| Compound | System | Theory | Remark | Mo-O bond length in the transition state (breaking bond) [angstrom] | Transition-state C–O distance for the bond being formed [angstrom] | net adsorbate charge at the transition state from Bader analysis [e] | Zero-point energy contribution to the forward activation barrier [eV] |
|---|---|---|---|---|---|---|---|
| the reaction Mo(acac)2* + O* → Mo(acac)* + CH3C(O)2CHC(CH3)O* on Mo(110) | acac: acetylacetonate | rev-vdW-DF2 | the saddle has no imaginary mode on a rigid slab; the saddle is only one stage's, and another may be higher; DFT didn't follow the whole path | 2.66 | 1.47 | -3.17 | 0.10 |